Crystal & Space group & Case & Method & Remark & Surface energy [J/m²] \\
\hline
HfNiGe & No. 216 & (331)-oriented surface, spin-paired calculation & r²SCAN+rVV10 & may be polar & 2.67 \\
Zr3C2Sb2 & P-3m1 & (0001) surface & DFT (r2SCAN) & - & 0.03 \\
FrRb11(OCN)11(SeCN) & No. 1 & (212)-oriented surface & DFT (r2SCAN) & - & 0.19 \\
BiMnSbSeS3 & No. 36 & (023)-oriented surface & r²SCAN+rVV10 & may be polar & 0.47 \\
SrPtSi4O10 & No. 130 & (001)-oriented surface & DFT (r2SCAN) & - & 0.69 \\
TaTe2I2 & No. 12 & (110)-oriented surface & r²SCAN+rVV10 & - & 0.18 \\
Cd30SnSe21S11 & No. 8 & (11-1)-oriented surface & r²SCAN+rVV10 & - & 0.52 \\
ThCr2Si2-type BaRu2As2 & No. 139 & (001)-oriented surface, another cut of the same face & DFT (r2SCAN) & - & 0.93 \\
LiB2C2 & No. 166 & (0001)-oriented surface & optB88-vdW & - & 0.26 \\
ordered OsGa0.5Al1.5 & No. 38 & (100)-oriented surface & DFT (r2SCAN) & may be polar & 2.04 \\
MgHfGe3O9 & R-3 & (01-12) surface & DFT (r2SCAN) & - & 1.64 \\
Sr4Ga6O12(O2) & No. 146 & (01-12)-oriented surface & DFT (r2SCAN) & - & 1.06 \\